First-principles data

## Zr on W's site beside O on Se's site in free-standing monolayer 2H-WSe2
HSE06 results
remark: a lower bound, as the guest's own compounds aren't counted; not checked against measurements
neutral defect formation energy under W-rich conditions, with Zr referenced to hcp Zr and O to O$_2$ gas: -3.83 eV
neutral defect formation energy under Se-rich conditions, with Zr referenced to hcp Zr and O to O$_2$ gas: -4.81 eV

## Mo substituting for W adjacent to V_S in free-standing monolayer 2H-WS$_2$
rev-vdW-DF2 results
remark: not checked against measurements
formation energy when neutral (from bcc Mo, bcc W and α-S): 2.74 eV

## Te_Se defect in a free-standing 2H-MoSe$_2$ monolayer
HSE06 results
remark: a lower bound, as the guest's own compounds aren't counted; not checked against measurements
defect formation energy in the neutral charge state, Mo-rich limit, elemental solid Te reference: -0.44 eV
defect formation energy in the neutral charge state, Se-rich limit, elemental solid Te reference: 0.71 eV

## Y on Mo's site in free-standing monolayer 2H-MoS2
HSE06 results
remark: not checked against measurements
E$_{form}$ (neutral, hcp Y and bcc Mo references): 1.39 eV

## Sn_Te defect in a free-standing 2H-MoTe$_2$ monolayer
rev-vdW-DF2 results
remark: a lower bound, as the guest's own compounds aren't counted; not checked against measurements
neutral-state formation energy at Mo-rich chemical potentials, with alpha-phase tin as the Sn source: 1.72 eV
neutral-state formation energy at Te-rich chemical potentials, with alpha-phase tin as the Sn source: 1.98 eV

## h-BN (monolayer, free-standing), defect: C_B
HSE06 results
remark: not checked against measurements
formation energy when neutral (from graphite and α-B): 4.44 eV

## Cl substitutional at the Se site of freestanding single-layer 1T-PtSe$_2$
HSE06 results
remark: a hybrid suits the metal reservoir poorly; not checked against measurements
E^f[D^0] with Cl$_2$ gas and solid Se as reservoirs: 0.60 eV

## F adsorbed on free-standing monolayer 1T-HfS$_2$
HSE06 results
remark: depends on the cell's size; not checked against measurements
neutral defect formation energy referenced to F$_2$ gas: -1.15 eV